Simulation summary

| compound | symmetry | system | functional | E_vac − E_VBM [eV] |
|---|---|---|---|---|
| (0 1 0)-oriented GeSiO4 surface | P2_1/c, No. 14 | 4.4 Å slab | PBE | 8.64 |